Q: What does rev-vdW-DF2//r²SCAN+rVV10 give for the reaction Al (adatom) + Ga (top layer) → Al (top layer) + Ga (adatom) (incorporation of an adatom) on clean GaSb(110) surface (surface cell area 1.58 nm²) (remark: not checked against measurements)?
A: The incorporation energy (negative if favorable) is -0.38 eV.